Simulation summary

Calculations on the reaction C5H13O2Si* + H2O → C5H14O3Si + H* at a full inhibitor layer of trimethoxy(propyl)silane (bound by Si(nPr)(OMe)3 + H* → SiC5H13O2* + CH4O; 2.8 per nm²) on amorphous SiO2 with 4.1 OH per nm² (1.45 nm² cell, gas at 10 Pa) with transition-state theory on ωB97M-V//r²SCAN+rVV10 (remark: r2SCAN+rVV10 missed its lab check on layers' densities and losses; one patch of a glass that a learned potential made; the loss may only thin the layer; the slab has a lower form) yield a lg(r_net / s⁻¹) per site, competing pathways excluded, T = 150 °C of -12.2, a lg(r_net / s⁻¹) per site, competing pathways excluded, T = 250 °C of -9.8, a lg(r_net / s⁻¹) per site, competing pathways excluded, T = 350 °C of -8.3 and a lg(r_net / s⁻¹) per site, competing pathways excluded, T = 450 °C of -7.1.